Within r2SCAN meta-GGA, strontium-site hafnium in SrCa2Cu2 intermetallic (P4/mbm, #127) (1 in 6) is found to have an energy of substitution of 0.81 eV.
Indium-site mercury (site 2 of 4) in In7AsSb6 (I-4m2, #119) (1 in 14) was studied in SOGGA11 (remark: doubtful: it includes the strain energy of another functional's geometry), where its energy of substitution equals 0.65 eV.
Within DFT (PBEsol), bismuth-site hafnium in bismuth orthoborate (BiBO3) (P21/c, #14) (1 in 8) (remark: doubtful: two programs disagree under PBEsol) is found to have an energy of substitution of -4.38 eV.
Within DFT-LDA, strontium-site hafnium (9-fold site) in Sr2Ir2InSi (strontium iridium indium silicide) (P4mm, #99) (1 in 8) (remark: doubtful: it includes the strain energy of another functional's geometry) is found to have an energy of substitution of 0.65 eV.
Within DFT-LDA, cadmium-site antimony (site 2 of 6) in Cd3ZnS3Te (P1, #1) (1 in 12) (remark: doubtful: it includes the strain energy of another functional's geometry) is found to have an energy of substitution of 1.99 eV.
Indium-site lead in AuAg2In intermetallic (P4/mmm, #123) (1 in 8) was studied in HSE06 hybrid DFT, where its energy of substitution equals 0.65 eV.
Gold-site mercury (site 1 of 2) in Au3Ag12Cu intermetallic (P4/mmm, #123) (1 in 6) was studied in optB88-vdW (remark: doubtful: it includes the strain energy of another functional's geometry), where its energy of substitution equals 0.28 eV.
Within BLYP, gallium-site germanium in Hf5GaSb3 (hafnium gallium antimonide) (P63/mcm, #193) (1 in 4) (remark: doubtful: it includes the strain energy of another functional's geometry) is found to have an energy of substitution of -0.12 eV.